Q: What does r2SCAN give for F at the [1-10] Σ11 (113) symmetric tilt grain boundary in bcc Mo (solute concentration at the boundary of 1 atom/0.99 nm²) (remark: this method missed its lab check)?
A: The segregation energy from a substitutional site in bulk Mo (negative if bound) (most stable site) is -2.75 eV.